First-principles data

We ran Boltzmann equation in r2SCAN, with Si's mass set to 72.6 on Zn2SnSiN4 (Pmn21) (temperature: 300, mass of: Si, mass: 72.6) and found that its orientation-averaged phonon thermal conductivity at 300 K from the Boltzmann transport equation using r²SCAN and a modified mass for one element is 41.02 W/m-K, its lattice thermal conductivity along the most conductive direction at 300 K (BTE, r2SCAN, atomic mass of one element changed) is 45.12 W/m-K, its minimum over directions of the lattice thermal conductivity κl at 300 K from r2SCAN Boltzmann transport with mass substitution on one element is 35.44 W/m-K, its lattice thermal conductivity anisotropy κ_max/κ_min at 300 K with one element's mass changed (BTE, r2SCAN) is 1.27, its κ_lat (avg., isotopically pure, 300 K, r2SCAN-BTE, mass of one element modified) is 43.45 W/m-K and its average phonon linewidth-to-frequency ratio at 300 K from the r2SCAN Boltzmann transport equation with the mass of one element modified is 0.70 %. We ran Boltzmann equation in r2SCAN+rVV10, with S's mass set to 127.6 on In₂Te₂S (Cc) (temperature: 300, mass of: S, mass: 127.6) and found that its orientation-averaged phonon thermal conductivity at 300 K from the Boltzmann transport equation using r²SCAN and a modified mass for one element is 1.80 W/m-K, its lattice thermal conductivity along the most conductive direction at 300 K (BTE, r2SCAN, atomic mass of one element changed) is 2.29 W/m-K, its minimum over directions of the lattice thermal conductivity κl at 300 K from r2SCAN Boltzmann transport with mass substitution on one element is 1.37 W/m-K, its lattice thermal conductivity anisotropy κ_max/κ_min at 300 K with one element's mass changed (BTE, r2SCAN) is 1.67, its κ_lat (avg., isotopically pure, 300 K, r2SCAN-BTE, mass of one element modified) is 1.81 W/m-K and its average phonon linewidth-to-frequency ratio at 300 K from the r2SCAN Boltzmann transport equation with the mass of one element modified is 1.90 %. We ran Boltzmann equation in r2SCAN, with Mn's mass set to 300 on Mn2CrSbO6 (R3) (temperature: 300, mass of: Mn, mass: 300.0) (remark: without scattering by spins) and found that its orientation-averaged phonon thermal conductivity at 300 K from the Boltzmann transport equation using r²SCAN and a modified mass for one element is 6.97 W/m-K, its lattice thermal conductivity along the most conductive direction at 300 K (BTE, r2SCAN, atomic mass of one element changed) is 7.53 W/m-K, its minimum over directions of the lattice thermal conductivity κl at 300 K from r2SCAN Boltzmann transport with mass substitution on one element is 5.87 W/m-K, its lattice thermal conductivity anisotropy κ_max/κ_min at 300 K with one element's mass changed (BTE, r2SCAN) is 1.28, its κ_lat (avg., isotopically pure, 300 K, r2SCAN-BTE, mass of one element modified) is 6.99 W/m-K and its lattice thermal conductivity along the a axis at 300 K from the Boltzmann transport equation in r2SCAN with the atomic mass of one element changed is 7.53 W/m-K. We ran Boltzmann equation in r2SCAN, with Sb's mass set to 300 on MgSb₂O₄ (P4₂/mbc) (temperature: 300, grain: 20, mass of: Sb, mass: 300.0) and found that its orientation-averaged phonon thermal conductivity at 300 K from the Boltzmann transport equation using r²SCAN and a modified mass for one element is 4.00 W/m-K, its lattice thermal conductivity along the most conductive direction at 300 K (BTE, r2SCAN, atomic mass of one element changed) is 5.71 W/m-K, its minimum over directions of the lattice thermal conductivity κl at 300 K from r2SCAN Boltzmann transport with mass substitution on one element is 3.15 W/m-K, its lattice thermal conductivity anisotropy κ_max/κ_min at 300 K with one element's mass changed (BTE, r2SCAN) is 1.82, its κ_lat (avg., isotopically pure, 300 K, r2SCAN-BTE, mass of one element modified) is 4.08 W/m-K and its average phonon linewidth-to-frequency ratio at 300 K from the r2SCAN Boltzmann transport equation with the mass of one element modified is 1.87 %. We ran Boltzmann equation in r2SCAN+rVV10, with Hg's mass set to 65.4 on defect chalcopyrite In₂HgTe₄ (temperature: 300, mass of: Hg, mass: 65.4) and found that its orientation-averaged phonon thermal conductivity at 300 K from the Boltzmann transport equation using r²SCAN and a modified mass for one element is 2.08 W/m-K, its lattice thermal conductivity along the most conductive direction at 300 K (BTE, r2SCAN, atomic mass of one element changed) is 2.12 W/m-K, its minimum over directions of the lattice thermal conductivity κl at 300 K from r2SCAN Boltzmann transport with mass substitution on one element is 2.06 W/m-K, its lattice thermal conductivity anisotropy κ_max/κ_min at 300 K with one element's mass changed (BTE, r2SCAN) is 1.03, its κ_lat (avg., isotopically pure, 300 K, r2SCAN-BTE, mass of one element modified) is 2.09 W/m-K and its average phonon linewidth-to-frequency ratio at 300 K from the r2SCAN Boltzmann transport equation with the mass of one element modified is 1.72 %. We ran Boltzmann equation in r2SCAN, with O's mass set to 108 on silver(III) oxide (Ag₂O₃) (Fdd2) (temperature: 300, mass of: O, mass: 108.0) and found that its orientation-averaged phonon thermal conductivity at 300 K from the Boltzmann transport equation using r²SCAN and a modified mass for one element is 8.10 W/m-K, its lattice thermal conductivity along the most conductive direction at 300 K (BTE, r2SCAN, atomic mass of one element changed) is 9.85 W/m-K, its minimum over directions of the lattice thermal conductivity κl at 300 K from r2SCAN Boltzmann transport with mass substitution on one element is 5.14 W/m-K, its lattice thermal conductivity anisotropy κ_max/κ_min at 300 K with one element's mass changed (BTE, r2SCAN) is 1.92, its κ_lat (avg., isotopically pure, 300 K, r2SCAN-BTE, mass of one element modified) is 8.13 W/m-K and its average phonon linewidth-to-frequency ratio at 300 K from the r2SCAN Boltzmann transport equation with the mass of one element modified is 0.70 %. We ran Boltzmann equation in r2SCAN+rVV10, with Mg's mass set to 112.4 on ZnMg₃Se₄ (P4̄3m) (temperature: 300, mass of: Mg, mass: 112.4) and found that its orientation-averaged phonon thermal conductivity at 300 K from the Boltzmann transport equation using r²SCAN and a modified mass for one element is 10.26 W/m-K, its lattice thermal conductivity along the most conductive direction at 300 K (BTE, r2SCAN, atomic mass of one element changed) is 10.26 W/m-K, its minimum over directions of the lattice thermal conductivity κl at 300 K from r2SCAN Boltzmann transport with mass substitution on one element is 10.26 W/m-K, its lattice thermal conductivity anisotropy κ_max/κ_min at 300 K with one element's mass changed (BTE, r2SCAN) is 1.00, its κ_lat (avg., isotopically pure, 300 K, r2SCAN-BTE, mass of one element modified) is 10.78 W/m-K and its average phonon linewidth-to-frequency ratio at 300 K from the r2SCAN Boltzmann transport equation with the mass of one element modified is 1.26 %. We ran Boltzmann equation in r2SCAN, with Li's mass set to 23 on Li2ZnGeO4 (Pc) (temperature: 300, mass of: Li, mass: 23.0) and found that its orientation-averaged phonon thermal conductivity at 300 K from the Boltzmann transport equation using r²SCAN and a modified mass for one element is 11.29 W/m-K, its lattice thermal conductivity along the most conductive direction at 300 K (BTE, r2SCAN, atomic mass of one element changed) is 12.70 W/m-K, its minimum over directions of the lattice thermal conductivity κl at 300 K from r2SCAN Boltzmann transport with mass substitution on one element is 10.19 W/m-K, its lattice thermal conductivity anisotropy κ_max/κ_min at 300 K with one element's mass changed (BTE, r2SCAN) is 1.25, its κ_lat (avg., isotopically pure, 300 K, r2SCAN-BTE, mass of one element modified) is 11.66 W/m-K and its average phonon linewidth-to-frequency ratio at 300 K from the r2SCAN Boltzmann transport equation with the mass of one element modified is 1.44 %. We ran Boltzmann equation in r2SCAN+rVV10, with Se's mass set to 127.6 on Cu₃SbSe₄ (I4̄2m) (temperature: 300, mass of: Se, mass: 127.6) (remark: without scattering by electrons) and found that its orientation-averaged phonon thermal conductivity at 300 K from the Boltzmann transport equation using r²SCAN and a modified mass for one element is 5.02 W/m-K, its lattice thermal conductivity along the most conductive direction at 300 K (BTE, r2SCAN, atomic mass of one element changed) is 5.39 W/m-K, its minimum over directions of the lattice thermal conductivity κl at 300 K from r2SCAN Boltzmann transport with mass substitution on one element is 4.27 W/m-K, its lattice thermal conductivity anisotropy κ_max/κ_min at 300 K with one element's mass changed (BTE, r2SCAN) is 1.26, its κ_lat (avg., isotopically pure, 300 K, r2SCAN-BTE, mass of one element modified) is 5.09 W/m-K and its lattice thermal conductivity along the a axis at 300 K from the Boltzmann transport equation in r2SCAN with the atomic mass of one element changed is 5.39 W/m-K. We ran Boltzmann equation in r2SCAN, with Hg's mass set to 24.3 on Hg2Ge2AsP3 (C2) (temperature: 300, mass of: Hg, mass: 24.3) (remark: without scattering by electrons) and found that its orientation-averaged phonon thermal conductivity at 300 K from the Boltzmann transport equation using r²SCAN and a modified mass for one element is 6.71 W/m-K, its lattice thermal conductivity along the most conductive direction at 300 K (BTE, r2SCAN, atomic mass of one element changed) is 7.01 W/m-K, its minimum over directions of the lattice thermal conductivity κl at 300 K from r2SCAN Boltzmann transport with mass substitution on one element is 6.41 W/m-K, its lattice thermal conductivity anisotropy κ_max/κ_min at 300 K with one element's mass changed (BTE, r2SCAN) is 1.09, its κ_lat (avg., isotopically pure, 300 K, r2SCAN-BTE, mass of one element modified) is 6.76 W/m-K and its lattice thermal conductivity along the a axis at 300 K from the Boltzmann transport equation in r2SCAN with the atomic mass of one element changed is 6.74 W/m-K. When Zn₃MgO₄ (Cm) (temperature: 300, grain: 20, mass of: Mg, mass: 65.4) is calculated with Boltzmann equation in r2SCAN, with Mg's mass set to 65.4, the orientation-averaged phonon thermal conductivity at 300 K from the Boltzmann transport equation using r²SCAN and a modified mass for one element is 39.22 W/m-K, the lattice thermal conductivity along the most conductive direction at 300 K (BTE, r2SCAN, atomic mass of one element changed) is 41.21 W/m-K, the minimum over directions of the lattice thermal conductivity κl at 300 K from r2SCAN Boltzmann transport with mass substitution on one element is 36.98 W/m-K, the lattice thermal conductivity anisotropy κ_max/κ_min at 300 K with one element's mass changed (BTE, r2SCAN) is 1.11, the κ_lat (avg., isotopically pure, 300 K, r2SCAN-BTE, mass of one element modified) is 43.44 W/m-K and the average phonon linewidth-to-frequency ratio at 300 K from the r2SCAN Boltzmann transport equation with the mass of one element modified is 0.80 %. We ran Boltzmann equation in r2SCAN, with Ge's mass set to 160 on monoclinic Cu2GeS3 (Cc) (temperature: 300, mass of: Ge, mass: 160.0) and found that its orientation-averaged phonon thermal conductivity at 300 K from the Boltzmann transport equation using r²SCAN and a modified mass for one element is 7.32 W/m-K, its lattice thermal conductivity along the most conductive direction at 300 K (BTE, r2SCAN, atomic mass of one element changed) is 7.94 W/m-K, its minimum over directions of the lattice thermal conductivity κl at 300 K from r2SCAN Boltzmann transport with mass substitution on one element is 6.84 W/m-K, its lattice thermal conductivity anisotropy κ_max/κ_min at 300 K with one element's mass changed (BTE, r2SCAN) is 1.16, its κ_lat (avg., isotopically pure, 300 K, r2SCAN-BTE, mass of one element modified) is 7.44 W/m-K and its average phonon linewidth-to-frequency ratio at 300 K from the r2SCAN Boltzmann transport equation with the mass of one element modified is 1.88 %. We ran Boltzmann equation in r2SCAN+rVV10, with Sr's mass set to 40.1 on SrCaMgAs2 (Cmc21) (temperature: 300, mass of: Sr, mass: 40.1) and found that its orientation-averaged phonon thermal conductivity at 300 K from the Boltzmann transport equation using r²SCAN and a modified mass for one element is 3.10 W/m-K, its lattice thermal conductivity along the most conductive direction at 300 K (BTE, r2SCAN, atomic mass of one element changed) is 4.19 W/m-K, its minimum over directions of the lattice thermal conductivity κl at 300 K from r2SCAN Boltzmann transport with mass substitution on one element is 2.43 W/m-K, its lattice thermal conductivity anisotropy κ_max/κ_min at 300 K with one element's mass changed (BTE, r2SCAN) is 1.73, its κ_lat (avg., isotopically pure, 300 K, r2SCAN-BTE, mass of one element modified) is 3.13 W/m-K and its average phonon linewidth-to-frequency ratio at 300 K from the r2SCAN Boltzmann transport equation with the mass of one element modified is 1.38 %. We ran Boltzmann equation in r2SCAN, with Ba's mass set to 40 on BaSbO₂Cl (Cmcm) (temperature: 300, mass of: Ba, mass: 40.0) and found that its orientation-averaged phonon thermal conductivity at 300 K from the Boltzmann transport equation using r²SCAN and a modified mass for one element is 4.54 W/m-K, its lattice thermal conductivity along the most conductive direction at 300 K (BTE, r2SCAN, atomic mass of one element changed) is 8.54 W/m-K, its minimum over directions of the lattice thermal conductivity κl at 300 K from r2SCAN Boltzmann transport with mass substitution on one element is 1.99 W/m-K, its lattice thermal conductivity anisotropy κ_max/κ_min at 300 K with one element's mass changed (BTE, r2SCAN) is 4.29, its κ_lat (avg., isotopically pure, 300 K, r2SCAN-BTE, mass of one element modified) is 4.58 W/m-K and its average phonon linewidth-to-frequency ratio at 300 K from the r2SCAN Boltzmann transport equation with the mass of one element modified is 2.31 %. When TiSn8GeO20 (Cmm2) (temperature: 300, mass of: Ge, mass: 47.9) is calculated with Boltzmann equation in r2SCAN, with Ge's mass set to 47.9, the orientation-averaged phonon thermal conductivity at 300 K from the Boltzmann transport equation using r²SCAN and a modified mass for one element is 17.48 W/m-K, the lattice thermal conductivity along the most conductive direction at 300 K (BTE, r2SCAN, atomic mass of one element changed) is 19.63 W/m-K, the minimum over directions of the lattice thermal conductivity κl at 300 K from r2SCAN Boltzmann transport with mass substitution on one element is 15.78 W/m-K, the lattice thermal conductivity anisotropy κ_max/κ_min at 300 K with one element's mass changed (BTE, r2SCAN) is 1.24, the κ_lat (avg., isotopically pure, 300 K, r2SCAN-BTE, mass of one element modified) is 17.97 W/m-K and the average phonon linewidth-to-frequency ratio at 300 K from the r2SCAN Boltzmann transport equation with the mass of one element modified is 1.22 %. When cadmium indium selenide (CdIn₂Se₄) (I4̄2m) (temperature: 300, mass of: In, mass: 69.7) is calculated with Boltzmann equation in r2SCAN+rVV10, with In's mass set to 69.7, the orientation-averaged phonon thermal conductivity at 300 K from the Boltzmann transport equation using r²SCAN and a modified mass for one element is 4.30 W/m-K, the lattice thermal conductivity along the most conductive direction at 300 K (BTE, r2SCAN, atomic mass of one element changed) is 4.80 W/m-K, the minimum over directions of the lattice thermal conductivity κl at 300 K from r2SCAN Boltzmann transport with mass substitution on one element is 3.29 W/m-K, the lattice thermal conductivity anisotropy κ_max/κ_min at 300 K with one element's mass changed (BTE, r2SCAN) is 1.46, the κ_lat (avg., isotopically pure, 300 K, r2SCAN-BTE, mass of one element modified) is 4.37 W/m-K and the average phonon linewidth-to-frequency ratio at 300 K from the r2SCAN Boltzmann transport equation with the mass of one element modified is 1.18 %.